Computed values

| formula | system | method | remark | ionization potential [eV] |
|---|---|---|---|---|
| ordered SnS0.5Te0.5 | two-dimensional structure, biaxially strained in plane by +2% | PBEsol | - | 4.4 |
| Cd2SSe | sheet | MS2 | doubtful | 5.1 |
| CdSnSe2 | two-dimensional structure | rSCAN | doubtful | 5.7 |
| P | two-dimensional structure | r2SCAN | - | 6.4 |